{"compound": "orthorhombic Sr3ThAl8", "space_group": "Pmma", "method": "r2SCAN", "K0 [GPa]": 55}
{"compound": "trigonal NiPt4Te8", "space_group": "P3m1", "method": "r2SCAN+rVV10", "crystal density [g/cm^3]": 10.09, "cohesive energy (E_coh) [eV per atom]": 4.12, "electronic DOS g(EF) [per eV per atom]": 0.424}